| Formula | Symmetry | Method | Result |
|---|---|---|---|
| GaAl4Sb5 | Imm2 | r2SCAN+rVV10 | rms vibrational amplitude of Sb in the a direction at 298 K 0.099 Å; u$_{rms}$(Sb) along b at 298 K 0.098 Å; 298 K rms displacement ⟨u_c²⟩^(1/2) of antimony atoms 0.098 Å |
| LaCuOSe | No. 129 | DFT (r2SCAN) | 298 K rms displacement ⟨u_c²⟩^(1/2) of lanthanum atoms 0.084 Å; root-mean-square displacement of lanthanum perpendicular to the c axis at 298 K 0.074 Å; 298 K rms displacement ⟨u_c²⟩^(1/2) of copper atoms 0.134 Å; root-mean-square displacement of copper perpendicular to the c axis at 298 K 0.166 Å; 298 K rms displacement ⟨u_c²⟩^(1/2) of oxygen atoms 0.098 Å; root-mean-square displacement of oxygen perpendicular to the c axis at 298 K 0.079 Å |